Bi1 F6 Zn1 (R-3), +2.4% uniaxial strain along [0001] by PET-MAD-S 1.6 (machine-learned potential) (remark: doubtful: it relaxed to a cell whose proportions differ from the given one's by over 8%) -> average volume per atom 14.5 Å3/atom
NbMoSi (P-62m) by PET-OMat-S (machine-learned potential) -> average volume per atom 15.6 Å3/atom
Bi1 K1 O6 Ti2 (I-42m) by LDA+U -> average volume per atom 11.4 Å3/atom
ZrMo5N6 (C2/m) by PBEsol -> average volume per atom 10.1 Å3/atom
Cu1 La2 Pd1 Si4 (Amm2) by PBEsol -> average volume per atom 18.8 Å3/atom
Ga1 In1 Se2 (R3m) by PET-OMat-S+D3(BJ) (machine-learned potential) -> average volume per atom 26.8 Å3/atom
Ge3 Sn1 (P-4m2), +1% biaxial strain in the (110) plane by PBE -> average volume per atom 27.8 Å3/atom
YbSnWO6 (P4mm), at 6 GPa by SevenNet-0 (machine-learned potential) -> average volume per atom 13.4 Å3/atom